First-principles data

Calculations on interstitial Li next to a Ti-on-Hf substitution (Li(i)–Ti(Hf)) in monoclinic HfO2 (in its lowest form at each charge) with HSE06 (remark: not checked against measurements) yield a charge-state +1 relaxation volume, Fermi level pinned to the valence band edge of -1.5 Å^3, a relaxation volume at charge +1, Fermi level at the bottom of the conduction band of -1.5 Å^3, a ∂E^f/∂ε_biax, (001) plane, tensile ε > 0, q = +1, EF = VBM of 104 meV/% and a linear coefficient of E_f(ε) for uniaxial stress in the [100] direction, ε > 0 in tension, charge state +1, εF at the VBM of 37 meV/%. With RPBE, we obtain for Cr on Ag's site next to a vacancy of Ag in Ag (space group Fm-3m) (in the lowest form on its migration path) (remark: a rival form or path lies close; the same calculation in PBEsol missed its lab check) a trace of the relaxation volume tensor of -6.2 Å^3. Calculations on a Mg-on-Si substitution next to a F-on-C substitution (MgSi–FC) in 4H-SiC (in its lowest form at each charge) with HSE06 (remark: not checked against measurements) yield a charge-state +1 relaxation volume, Fermi level pinned to the valence band edge of 9.0 Å^3, a relaxation volume at charge +1, Fermi level at the bottom of the conduction band of 9.4 Å^3, a ∂E^f/∂ε_biax, (001) plane, tensile ε > 0, q = +1, EF = VBM of -263 meV/%, a lowest slope of formation energy vs. tensile strain among defect orientations, uniaxial stress along [100], charge +1, Fermi level at the valence band maximum of -133 meV/% and a max ∂E_form/∂ε for [100] uniaxial stress, tension positive, maximum taken over orientations, charge state q = +1, εF = VBM of -87 meV/%. Calculations on interstitial Li next to a Cd-on-Ga substitution (Li(i)–Cd(Ga)) in GaN (in its lowest form at each charge) with DD-r2SCAN (remark: not checked against measurements) yield a relaxation volume in charge state 0 of 12.4 Å^3, a formation energy sensitivity to equibiaxial tensile strain in the (001) plane for the defect with charge 0, ∂E_form/∂ε of -236 meV/%, a strain sensitivity of the defect formation energy under [100] uniaxial tensile stress, signed minimum over orientations (q = 0) of -83 meV/% and a strain sensitivity of the defect formation energy under [100] uniaxial tensile stress, signed maximum over orientations (q = 0) of -73 meV/%. With HSE06, we obtain for interstitial He (He(i)) in sinoite (Si2N2O) (in the lowest form on its migration path) (remark: not checked against measurements) a relaxation volume in charge state 0 of 3.2 Å^3. Calculations on Mg on In's site next to S on P's site in zinc-blende InP (space group F-43m) (in its lowest form at each charge) with r²SCAN yield a relaxation volume in charge state 0 of -2.8 Å^3, a formation energy sensitivity to equibiaxial tensile strain in the (001) plane for the defect with charge 0, ∂E_form/∂ε of 11 meV/%, a strain sensitivity of the defect formation energy under [110] uniaxial tensile stress, signed minimum over orientations (q = 0) of 4 meV/% and a strain sensitivity of the defect formation energy under [110] uniaxial tensile stress, signed maximum over orientations (q = 0) of 7 meV/%. With HSE06, we obtain for a Cl-on-S substitution next to an Ag-on-Zn substitution (ClS–AgZn) in zinc-blende ZnS (space group F-43m) (in its lowest form at each charge) (remark: not checked against measurements) a relaxation volume in charge state 0 of 12.8 Å^3, a formation energy sensitivity to equibiaxial tensile strain in the (001) plane for the defect with charge 0, ∂E_form/∂ε of -49 meV/%, a strain sensitivity of the defect formation energy under [110] uniaxial tensile stress, signed minimum over orientations (q = 0) of -30 meV/% and a strain sensitivity of the defect formation energy under [110] uniaxial tensile stress, signed maximum over orientations (q = 0) of -20 meV/%. With DD-r2SCAN, we obtain for a Mg-on-Si substitution next to a Hf-on-Si substitution (MgSi–HfSi) in α-quartz SiO2 (space group P3_221) (in its lowest form at each charge) (remark: depends on the cell's size; not checked against measurements) a charge-state -1 relaxation volume, Fermi level pinned to the valence band edge of 30.6 Å^3 and a relaxation volume at charge -1, Fermi level at the bottom of the conduction band of 9.9 Å^3. Calculations on a La-on-Ca substitution next to a La-on-Ca substitution (LaCa–LaCa) in α-CaF2 (in its lowest form at each charge) with DD-r2SCAN (remark: not checked against measurements) yield a charge-state +1 relaxation volume, Fermi level pinned to the valence band edge of 21.8 Å^3 and a relaxation volume at charge +1, Fermi level at the bottom of the conduction band of 33.1 Å^3. Calculations on interstitial H next to a B-on-Be substitution (H(i)–B(Be)) in wurtzite BeO (space group P6_3mc) (in its lowest form at each charge) with r²SCAN (remark: not checked against measurements) yield a relaxation volume in charge state 0 of 4.3 Å^3, a formation energy sensitivity to equibiaxial tensile strain in the (001) plane for the defect with charge 0, ∂E_form/∂ε of -108 meV/%, a strain sensitivity of the defect formation energy under [100] uniaxial tensile stress, signed minimum over orientations (q = 0) of -64 meV/% and a strain sensitivity of the defect formation energy under [100] uniaxial tensile stress, signed maximum over orientations (q = 0) of 5 meV/%. Calculations on Al on Zr's site next to Y on Zr's site in HfZrO4 (space group Pc) (an ordered alloy, in its lowest form at each charge) with HSE06 (remark: not checked against measurements) yield a relaxation volume in charge state 0 of 6.3 Å^3, a formation energy sensitivity to equibiaxial tensile strain in the (001) plane for the defect with charge 0, ∂E_form/∂ε of -72 meV/% and a formation energy change per unit tensile strain under [100] uniaxial stress, defect charge 0 of -14 meV/%. With HSE06, we obtain for a Sc monovacancy next to a Ge-on-Sc substitution (VSc–GeSc) in bixbyite Sc2O3 (in the lowest form on its migration path) (remark: a rival form or path lies close; not checked against measurements) a charge-state -2 relaxation volume, Fermi level pinned to the valence band edge of 1.8 Å^3 and a relaxation volume at charge -2, Fermi level at the bottom of the conduction band of -0.8 Å^3. With r²SCAN, we obtain for interstitial Sb (Sb(i)) in θ-Al2O3 (space group C2/m) (in the lowest form on its migration path) (remark: not checked against measurements) a charge-state -1 relaxation volume, Fermi level pinned to the valence band edge of 30.5 Å^3 and a relaxation volume at charge -1, Fermi level at the bottom of the conduction band of 23.3 Å^3. Calculations on an In-on-Zn substitution next to a Cl-on-Se substitution (InZn–ClSe) in ZnSe (in its lowest form at each charge) with r²SCAN (remark: the pair may not be bound; not checked against measurements) yield a charge-state +2 relaxation volume, Fermi level pinned to the valence band edge of 23.2 Å^3, a relaxation volume at charge +2, Fermi level at the bottom of the conduction band of 44.2 Å^3, a ∂E^f/∂ε_biax, (001) plane, tensile ε > 0, q = +2, EF = VBM of -78 meV/%, a lowest slope of formation energy vs. tensile strain among defect orientations, uniaxial stress along [110], charge +2, Fermi level at the valence band maximum of -42 meV/% and a max ∂E_form/∂ε for [110] uniaxial stress, tension positive, maximum taken over orientations, charge state q = +2, εF = VBM of -37 meV/%. With r²SCAN, we obtain for interstitial Cr in alpha-quartz GeO2 (space group P3121) (in the lowest form on its migration path) (remark: a rival form or path lies close; not checked against measurements) a charge-state +3 relaxation volume, Fermi level pinned to the valence band edge of -2.3 Å^3 and a relaxation volume at charge +3, Fermi level at the bottom of the conduction band of 17.7 Å^3. With r²SCAN, we obtain for Tc on Ga's site in zinc-blende GaP (space group F-43m) (in its lowest form at each charge) (remark: not checked against measurements) a relaxation volume in charge state 0 of -2.3 Å^3, a formation energy sensitivity to equibiaxial tensile strain in the (001) plane for the defect with charge 0, ∂E_form/∂ε of 15 meV/% and a formation energy change per unit tensile strain under [110] uniaxial stress, defect charge 0 of 7 meV/%. With r²SCAN, we obtain for a Cl-on-O substitution next to a C-on-O substitution (ClO–CO) in m-ZrO2 (in its lowest form at each charge) (remark: not checked against measurements) a charge-state +3 relaxation volume, Fermi level pinned to the valence band edge of 8.0 Å^3, a relaxation volume at charge +3, Fermi level at the bottom of the conduction band of 8.3 Å^3, a ∂E^f/∂ε_biax, (001) plane, tensile ε > 0, q = +3, EF = VBM of -34 meV/% and a linear coefficient of E_f(ε) for uniaxial stress in the [100] direction, ε > 0 in tension, charge state +3, εF at the VBM of 32 meV/%. Calculations on the rearranged configuration of O initially on the Al site in cubic LiAl (space group Fd-3m) with r²SCAN (remark: a host atom left its site as it relaxed; probably only metastable against splitting into two defects) yield a defect relaxation volume (256-site supercell) of 4.4 Å^3, a minimum interatomic distance between the defect atom and Al of 1.76 Å and a displacement of the O defect atom from its original site of 1.60 Å. With HSE06, we obtain for a Mg-on-Al substitution next to a C-on-N substitution (MgAl–CN) in AlN (in its lowest form at each charge) (remark: the spin is unsure; not checked against measurements) a relaxation volume in charge state 0 of 8.7 Å^3, a formation energy sensitivity to equibiaxial tensile strain in the (001) plane for the defect with charge 0, ∂E_form/∂ε of -237 meV/%, a strain sensitivity of the defect formation energy under [100] uniaxial tensile stress, signed minimum over orientations (q = 0) of -106 meV/% and a strain sensitivity of the defect formation energy under [100] uniaxial tensile stress, signed maximum over orientations (q = 0) of -40 meV/%. With r²SCAN, we obtain for interstitial H next to a Mg-on-Al substitution (H(i)–Mg(Al)) in rhombohedral LaAlO3 (space group R-3c) (in its lowest form at each charge) (remark: rough, as the host's stress is far from linear; not checked against measurements) a charge-state -2 relaxation volume, Fermi level pinned to the valence band edge of 14.7 Å^3, a relaxation volume at charge -2, Fermi level at the bottom of the conduction band of 16.6 Å^3, a ∂E^f/∂ε_biax, (001) plane, tensile ε > 0, q = -2, EF = VBM of -269 meV/%, a lowest slope of formation energy vs. tensile strain among defect orientations, uniaxial stress along [100], charge -2, Fermi level at the valence band maximum of -232 meV/% and a max ∂E_form/∂ε for [100] uniaxial stress, tension positive, maximum taken over orientations, charge state q = -2, εF = VBM of 35 meV/%. With r²SCAN, we obtain for S migration by the interstitial mechanism in Mo2C (space group Pbcn) (at rest S takes a site of C and pushes that atom out, at the highest saddle for diffusion in three dimensions, S next to 6 Mo and 1 C, host C displaced off the lattice sites) (remark: rough, from a coarse k-mesh) a trace of the relaxation volume tensor of 17.3 Å^3. With HSE06, we obtain for a Sn-on-Ga substitution next to a Mg-on-Ga substitution (SnGa–MgGa) in β-Ga2O3 (in its lowest form at each charge) (remark: not checked against measurements) a relaxation volume in charge state 0 of 8.8 Å^3, a formation energy sensitivity to equibiaxial tensile strain in the (001) plane for the defect with charge 0, ∂E_form/∂ε of -142 meV/% and a formation energy change per unit tensile strain under [100] uniaxial stress, defect charge 0 of -33 meV/%. Calculations on a W-on-Cd substitution (WCd) in CdTe (in its lowest form at each charge) with HSE06 (remark: not checked against measurements) yield a charge-state +1 relaxation volume, Fermi level pinned to the valence band edge of -3.0 Å^3, a relaxation volume at charge +1, Fermi level at the bottom of the conduction band of 10.8 Å^3, a ∂E^f/∂ε_biax, (001) plane, tensile ε > 0, q = +1, EF = VBM of 5 meV/%, a lowest slope of formation energy vs. tensile strain among defect orientations, uniaxial stress along [110], charge +1, Fermi level at the valence band maximum of -9 meV/% and a max ∂E_form/∂ε for [110] uniaxial stress, tension positive, maximum taken over orientations, charge state q = +1, εF = VBM of 14 meV/%. With PBEsol, we obtain for interstitial Pt (Pt(i)) in anatase TiO2 (space group I4_1/amd) (in the lowest form on its migration path) (remark: not checked against measurements) a charge-state +2 relaxation volume, Fermi level pinned to the valence band edge of 10.8 Å^3 and a relaxation volume at charge +2, Fermi level at the bottom of the conduction band of 8.4 Å^3.